Simulation summary

[LDA on r2SCAN+rVV10 geometries] slab model of the orthorhombic Pca21 HfO2 (111) surface (free-standing, 6 cation layers), polar axis c, with 1 × (OH⁻ added on the positive face and H⁺ added on the negative face), doped with 1 Si for Hf per 45 Å² cell, dopants in the outermost cation layer at the polarization's negative face (remark: the same calculation in r2SCAN+rVV10 missed its lab check; includes a lasting rearrangement of the host): segregation energy from the film's middle (negative if favorable) = -1.327 eV per Si
[PBEsol on r2SCAN+rVV10 geometries] slab model of the orthorhombic Pca21 ZrO2 (111) surface (free-standing, 6 cation layers), c as the polar axis, 1×2 supercell of area 92 Å², positive and negative faces capped with 2 OH⁻ and 2 H⁺ respectively, 1 Zr replaced by Si in the cation layer nearest the negative face (remark: the same calculation in r2SCAN+rVV10 missed its lab check): segregation energy from the film's middle (negative if favorable) = -1.208 eV per Si